Simulation summary

formula  system  method  minimum Ir-Ir bond length between adsorbate and surface [angstrom]  r(Ir–Cl) within the adsorbate [angstrom]
IrCl adsorbed on Ir(111) with an I precoverage of 5.8 nm⁻²  1.03 nm² cell  rev-vdW-DF2  2.63  2.38